Calculated properties

Formula & Symmetry & System & Theory & Lower vibrational energy ħω of F perpendicular to the migration path (host atoms fixed) [meV] & Energy ħω of the higher of the two F modes transverse to the diffusion path (frozen lattice) [meV] \\
\hline
RuTi & #221 & migration of the F interstitial, at the top of the highest barrier on the 3D diffusion pathway, 2 Ti and 3 Ru neighboring F & r2SCAN meta-GGA & 28 & 82 \\